Computed values

Compound & System & Method & Remark & Result \\
\hline
loss of one O atom from adsorbed MoO₂Cl₂ to the Mo(110) surface, leaving MoOCl₂* and O*, at a zinc precoverage of 14.3 atoms per nm² & 1.12 nm² cell & harmonic transition-state theory on RPBE//rev-vdW-DF2 & may be too fast, as any rise to the separated fragments isn't counted & log10 of the forward rate coefficient in s⁻¹ at 200 °C -2.9; log10 of the forward rate coefficient in s⁻¹ at 300 °C -0.2; log10 of the forward rate coefficient in s⁻¹ at 400 °C 1.7; log10 of the reaction probability per gas-surface collision at 300 °C -17.9 \\
the reaction Ru(C6H6)* + O* → Ru* + cyclo[CH(O)CHCHCHCHCH]* on Ru(0001) & - & harmonic transition-state theory on RPBE//rev-vdW-DF2 & the saddle is only one stage's, and another may be higher; the barrier may be too low, as DFT didn't follow the whole path; DFT didn't follow the whole path & log10(k_f/s⁻¹) at 200 °C, per site at unit coverages -20.6; log10(k_f/s⁻¹) at 300 °C, per site at unit coverages -15.1; log10(k_f/s⁻¹) at 400 °C, per site at unit coverages -11.2; log10 of the backward rate constant in site⁻¹ s⁻¹ at 300 °C and unit coverages -0.1 \\
loss of one N atom from adsorbed CH₃N to the Ni(111) surface, leaving CH₃* and N* & - & harmonic transition-state theory on r²SCAN+rVV10//rev-vdW-DF2 & the same calculation in rev-vdW-DF2 missed its lab check on barriers & log10 of the forward rate coefficient in s⁻¹ at 200 °C -4.3; log10 of the forward rate coefficient in s⁻¹ at 300 °C -1.2; log10 of the forward rate coefficient in s⁻¹ at 400 °C 0.9; log10 of the backward rate constant in site⁻¹ s⁻¹ at 300 °C and unit coverages 0.9 \\
surface reaction Al(N(CH₃)₂)F₂(ads) → Al(N(CH₃)₂)F(ads) + F(ads) on Al-terminated γ-TiAl(110) & - & harmonic transition-state theory on rev-vdW-DF2 & this method missed its lab check on barriers & log10 of the forward rate coefficient in s⁻¹ at 200 °C 6.3; log10 of the forward rate coefficient in s⁻¹ at 300 °C 7.6; log10 of the forward rate coefficient in s⁻¹ at 400 °C 8.4; log10 of the backward rate constant in site⁻¹ s⁻¹ at 300 °C and unit coverages 11.3; log10 of the reaction probability per gas-surface collision at 300 °C 0.0 \\
formation of CH₃CH(CH₃)CH₃* and RuCl(CO)₃* from Ru(CH₃CH(CH₂)CH₃)Cl(CO)₃* and H* on the Al termination of RuAl(100) & - & harmonic transition-state theory on RPBE//rev-vdW-DF2 & - & log10(k_f/s⁻¹) at 200 °C, per site at unit coverages -3.2; log10(k_f/s⁻¹) at 300 °C, per site at unit coverages -0.3; log10(k_f/s⁻¹) at 400 °C, per site at unit coverages 1.8; log10 of the backward rate constant in site⁻¹ s⁻¹ at 300 °C and unit coverages -9.3 \\
elementary step CH₂CNH* → CH₂CN* + H* on the Si-terminated (011) surface of IrSi (axes b < a < c) & - & harmonic transition-state theory on optB88-vdW//rev-vdW-DF2 & the same calculation in rev-vdW-DF2 missed its lab check on barriers & log10 of the forward rate coefficient in s⁻¹ at 200 °C -2.0; log10 of the forward rate coefficient in s⁻¹ at 300 °C 0.6; log10 of the forward rate coefficient in s⁻¹ at 400 °C 2.5; log10 of the backward rate constant in site⁻¹ s⁻¹ at 300 °C and unit coverages 1.4; log10 of the reaction probability per gas-surface collision at 300 °C 0.0 \\
*Mo(NH)F₃ + *H → *Mo(NH)F₂ + *HF over Mo/N-terminated β-phase Mo₂N(001) & - & harmonic transition-state theory on optB88-vdW//rev-vdW-DF2 & the same calculation in rev-vdW-DF2 missed its lab check on barriers & log10(k_f/s⁻¹) at 200 °C, per site at unit coverages -11.0; log10(k_f/s⁻¹) at 300 °C, per site at unit coverages -6.6; log10(k_f/s⁻¹) at 400 °C, per site at unit coverages -3.5; log10 of the backward rate constant in site⁻¹ s⁻¹ at 300 °C and unit coverages 9.4 \\
Ta(NH)Br* → Ta(HBr)N* on the N-terminated ε-TaN(101̄1) surface & - & harmonic transition-state theory on rev-vdW-DF2 & this method missed its lab check on barriers & log10 of the forward rate coefficient in s⁻¹ at 200 °C -14.4; log10 of the forward rate coefficient in s⁻¹ at 300 °C -9.5; log10 of the forward rate coefficient in s⁻¹ at 400 °C -6.1; log10 of the reverse rate coefficient in s⁻¹ at 300 °C 9.3 \\